Calculated properties

| compound | system | method | remark | net Ir growth per cycle (100 °C) [atoms/nm²] |
|---|---|---|---|---|
| thermal ALD of Ir on Ir(211) from Ir(C2H4)2(acac), then O2 | doses: 10 Pa for 2 s then 100 Pa for 10 s, with 5 s purges, acac: acetylacetonate | a mean-field microkinetic model on r2SCAN+rVV10//rev-vdW-DF2 (worse than guessing on published processes) | this model missed its lab check; every site acts as a step edge in the model; the model has no sink for the precursor's carbon, so any that stays limits growth; crowding rests on a rough rule; no growth of Ir, with solid C favoured; that may be false, as this functional puts deposition too far uphill | 0.00 |